ordered Cd₀.₅Zn₀.₅O (space group Pmc2₁, no. 26) / HSE06 / calculated band gap 1.53 eV
PbSiC₂ (space group I-42d, no. 122) / PET-MAD-S 1.6 (machine-learned potential) / V/N 13.9 Å³/atom
manganese cobalt silicide (Mn₃CoSi₄) (space group R3, no. 146) / vdW-DF-cx / net magnetization 0.18 μ_B/atom
TiGeO₄ (space group F-43m, no. 216) / MACE-MPA-0 (machine-learned potential) / V/N 23.1 Å³/atom
InB₃P₂Sb₂ (space group R3m, no. 160) / r2SCAN (remark: doubtful: the gap is so narrow that the bands may be inverted) / orientationally averaged effective hole mass (harmonic average) 0.227 mₑ
CrMnSi2 (space group P21), +3% uniaxial strain along [010], other dimensions held / PBE (remark: doubtful) / strain energy E_s 10.84 meV/atom
anatase HfO2 (space group I41/amd), -1% biaxial strain in the (001) plane / MACE-MPA-0+D3(BJ) (machine-learned potential) / strain energy E_s 2.267 meV/atom / mean in-plane stress σ_∥ (positive = tensile) -2.577 GPa
molybdenum rhenium sulfide (Mo₃ReS₈) (space group Imm2, no. 44), at 2 GPa / revTPSS / DOS within ~0.4 eV of E_F 0.238 states/eV per atom
Ag₂TeO₃ (space group C2/m, no. 12), -1% uniaxial strain along [100] / PBEsol (remark: doubtful) / orientationally averaged effective hole mass (harmonic average) 1.103 mₑ
cubic perovskite AlYO₃ / PBE / lattice constant a 3.713 angstrom / ρ_calc 5.316 g/cm^3 / average distance from each atom to its closest neighbor 2.010 angstrom / closest interatomic contact involving aluminum 1.857 angstrom; vs measured: AlYO3 (orthorhombic, Pnma): density = 5.35 g/cm³ (single crystal, undoped)
L12 FeNi₃ (space group Pm-3m, no. 221) / PBE / net magnetization 1.18 μ_B/atom; vs measured: saturation moment per atom = 1.22 μB (single crystal, 300 K, atomically ordered, volume magnetization)
calcium tungsten oxide (CaWO₄) (space group I4₁/a, no. 88) / PBE / average electron effective mass 3.13 mₑ